Formula & Space group & Functional & Result \\
\hline
ScHfCoCu & F-43m & DFT (r2SCAN) & wavelength (dip in reflectance) 410 nm; reflectance (dip in reflectance) 36 % \\
La8Au2In & C2/m & DFT (r2SCAN) & mean Bader charge (La) 0.73 e; mean Bader charge (Au) -2.04 e; mean Bader charge (In) -1.77 e \\
Ba4Ag3Te & Pm & DFT (r2SCAN) & volume 37.6 Å³ per atom \\
MgTi4Co5 & P4/mmm & DFT (r2SCAN) & formation energy -0.32 eV per atom \\
Y8MnIn3 & P63mc & DFT (r2SCAN) & states at the Fermi level per eV per atom of its element (Y 4d) 0.51; states at the Fermi level per eV per atom of its element (Mn 3d) 0.61; states at the Fermi level per eV per atom of its element (In 5s) 0.008; states at the Fermi level per eV per atom of its element (In 5p) 0.16 \\
Sc6PtAg5 & Immm & DFT (r2SCAN) & elastic constant (C11) 149 GPa; elastic constant (C12) 80.5 GPa; elastic constant (C13) 63.3 GPa; elastic constant (C22) 126 GPa; elastic constant (C23) 82.5 GPa; elastic constant (C33) 147 GPa \\
Cu9Ga2Ge & P4/mmm & DFT (r2SCAN) & interband ε2 (3 eV) 7.1; interband ε2 (5 eV) 6.7 \\
Ca2MgAg4Ga3 & P-4m2 & DFT (r2SCAN) & permittivity at 633 nm (ε1) -16; permittivity at 633 nm (ε2) 8.9 \\
BaMg5Zn2 & Immm & DFT (r2SCAN) & formation energy -0.13 eV per atom \\
CuC4N2H4Cl2 & C2/m & r2SCAN+rVV10 & nearest neighbours (C–H) 1.08 Å; nearest neighbours (C–N) 1.34 Å; nearest neighbours (Cu–N) 2.01 Å; nearest neighbours (Cu–Cl) 2.29 Å \\
Y6NiTe2 & P-62m & r2SCAN+rVV10 & bulk modulus 64 GPa \\
Y2Ir2Cu & C2/c & DFT (r2SCAN) & reflectance (450 nm) 50 %; reflectance (550 nm) 51 %; reflectance (633 nm) 52 %; reflectance (650 nm) 52 % \\
C34H26Co2N8O10 & P-1 & r2SCAN+rVV10 & electron mass (at 16° from [1−11]) 36 m_e \\
BaAsS2 & C2 & r2SCAN+rVV10 & volume 27.7 Å³ per atom \\
MnGa6 & P2_1/m & DFT (r2SCAN) & magnetic moment 0.00 μB per atom \\
La4BiSbS2 & P2/m & r2SCAN+rVV10 & states at the Fermi level 0.48 per eV per atom \\